HfRu2Ge [P4/mmm] by GAM -> bulk modulus 207 GPa
KNaCa2Cl2Br4 [Amm2] by DFT (PBEsol) -> bulk modulus 21 GPa
Ga3AlBP5 [Imm2] by DFT (PBEsol) -> bulk modulus 96 GPa
KPbSeI [R3m] by DFT (PBEsol) -> bulk modulus 25 GPa
MgScInSi [Pmmm] by HSE06 hybrid DFT -> bulk modulus 70 GPa
Sc2SeTe [R-3m] by DFT-LDA -> bulk modulus 86 GPa
Li2PbF6 [P-31m] by PET-MAD-S 1.6 (machine-learned potential) -> bulk modulus 61 GPa
NiSnO3 [R3c] by DFT (PBEsol) (remark: not the ground state) -> bulk modulus 188 GPa